Simulation summary

With PBE+U, we obtain for Ba2Fe3NdO7 (Fmmm, no. 69) a ΔHf of -2.48 eV atom⁻¹.
With r²SCAN, we obtain for LiO3Zn2 (C2/c, no. 15) (remark: doubtful: it includes the strain energy of another functional's geometry) a ΔHf of -1.49 eV atom⁻¹.
Calculations on AlBiLaO6Sc (R3, no. 146) with r²SCAN (remark: doubtful: it includes the strain energy of another functional's geometry) yield a ΔHf of -3.09 eV atom⁻¹.
With PBE+D3(BJ), we obtain for CaCl2Cs2H2 (P4/mmm, no. 123) a ΔHf of -1.35 eV atom⁻¹.
Calculations on Hg4Zn4S7Se (P3m1) with GGA-PBE yield a ΔHf of -0.44 eV atom⁻¹.
Calculations on Y4AgHg2Ga (R-3m) with r²SCAN yield a ΔHf of -0.55 eV atom⁻¹.
With PET-MAD-S 1.6 (machine-learned potential), we obtain for Al2AsInP2 (P3m1, no. 156) a ΔHf of -0.57 eV atom⁻¹.
Calculations on GeO8Si2Sn (P2, no. 3) with PBE+D3(BJ) (remark: doubtful: it includes the strain energy of another functional's geometry) yield a ΔHf of -2.08 eV atom⁻¹.
With MACE-MPA-0 (machine-learned potential), we obtain for AgZr2 (I4/mmm, no. 139) a ΔHf of -0.11 eV atom⁻¹.
Calculations on Ta3Hf4ZrSi8 (Pmm2) with GGA-PBEsol (remark: doubtful: it includes the strain energy of another functional's geometry) yield a ΔHf of -0.44 eV atom⁻¹.
With r2SCAN+rVV10, we obtain for PbSnSe2 (R-3m) (remark: doubtful: it includes the strain energy of another functional's geometry) a ΔHf of -0.55 eV atom⁻¹.
Calculations on Ga2Pt (P4/mmm) with GGA-PBEsol yield a ΔHf of -0.31 eV atom⁻¹.
With PBE+D4, we obtain for wurtzite AlSb a ΔHf of -0.07 eV atom⁻¹. Experiment gives AlSb (F-43m) a formation enthalpy of -50.2 kJ/mol.
Calculations on ordered Sn0.5Si0.5O2 (P21, no. 4) with r²SCAN (remark: doubtful: it includes the strain energy of another functional's geometry) yield a ΔHf of -2.26 eV atom⁻¹.
With GGA-PBEsol, we obtain for CdSSeZn (I212121, no. 24) a ΔHf of -0.62 eV atom⁻¹.
With GGA-PBE, we obtain for ordered Zr0.25Ti0.75Si2 (C222, no. 21) (remark: doubtful: it includes the strain energy of another functional's geometry) a ΔHf of -0.53 eV atom⁻¹.